Computed values

Formula & Symmetry & Functional & Remark & Energy of mixing ΔE_mix (reference states: InGa3As4 and InGa3Sb4, both in space group Pmm2) [meV per atom] \\
\hline
ordered In0.25Ga0.75Sb0.75As0.25 & Pmm2 & r2SCAN+SOC & doubtful: it includes the strain energy of another functional's geometry & 27.12 \\